Calculated properties

We ran HSE06 with spin-orbit coupling where it matters, at 300 K on AlSi2C2N (P3m1) and found that its m*_DOS,e (HSE06) is 0.78 mₑ.
We ran DD-r2SCANH with spin-orbit coupling on Li2TaNbRh2In2 (R3m) and found that its theoretical VBM–CBM gap is 1.1 eV.
We ran AMSET without the carriers' screening of phonons (r2SCAN's bands fitted to HSE06's, with spin-orbit coupling) on Hg4As3P5 (P1) (temperature: 600, bands: hse06, carriers: holes, doping: 19) and found that its μ_p at 600 K from AMSET is 36 cm²/Vs, its AMSET hole mobility along the second-best axis at 600 K is 29 cm²/Vs, its fraction of hole scattering due to polar phonons in the pure crystal at 600 K is 92 %, its 1/τ_POP (holes, pure crystal, 600 K) is 87.0 per ps, its hole mobility at p = 10¹⁹ cm⁻³ and 600 K (AMSET) is 31 cm²/Vs and its AMSET electrical conductivity at 600 K for a hole concentration of 10¹⁹ cm⁻³ is 49 S/cm.
We ran r²SCAN on NaNpSbO6 (P312) and found that its bulk modulus B_0 is 58 GPa.
When YScO2Se (P3m1) (temperature: 300) is calculated with HSE, the lattice thermal conductivity along the c axis at 300 K (BTE, HSE06) is 6.66 W/m·K.
When LiMo2N3 (P6_3/mmc) is calculated with r²SCAN, the bulk modulus B_0 is 218 GPa.
We ran GGA-PBEsol on RbOs2O6 (Fd-3m) and found that its bulk modulus B_0 is 140 GPa.
When YMg5Al9C10 (Cm) is calculated with r2SCANh, the theoretical direct band gap is 2.32 eV, the theoretical band gap in the presence of spin-orbit coupling is 2.21 eV, the density is 3.22 g/cm3 and the energy above the lowest-energy combination of other phases is 40 meV/atom.
We ran Boltzmann equation in the hybrid HSE06 on CuMgVO4(OH) (P2_12_12_1) (temperature: 300) and found that its average phonon linewidth as a percentage of frequency at 300 K from a BTE calculation at the HSE06 level is 3.00 % and its coherence (tunnelling) conductivity normalised to total κ_L at 300 K (HSE06 + BTE) is 26.39 %.
When CuAuSiTe3 (Cc) (temperature: 300, mass of: Au, mass: 107.9) is calculated with Boltzmann equation in r2SCAN, with Au's mass set to 107.9, the relative coherence contribution to the lattice thermal conductivity at 300 K (BTE, r2SCAN, one element's mass changed) is 12.65 %, the four-phonon contribution to the total scattering rate of heat-carrying phonons at 300 K with one element's mass modified (BTE, r2SCAN) is 26.0 %, the mean free path above which phonons carry half of the heat at 300 K (Boltzmann transport equation, r²SCAN, altered mass for one element) is 64.4 nm, the κ_L along a at 300 K (BTE, r2SCAN, one element's mass modified) is 0.85 W/m·K, the b-axis lattice thermal conductivity at 300 K (BTE, r2SCAN) with the atomic mass of one element changed is 0.82 W/m·K and the κ_L along c at 300 K (r2SCAN BTE, mass of one atomic species changed) is 0.84 W/m·K.
We ran r²SCAN on MgAl2O4 (Imma) and found that its net magnetization is 0.0 Bohr magnetons per atom.
We ran HSE on Ba3Gd2W2O12 (Pn-3m) and found that its volume per atom is 16 Å³/atom.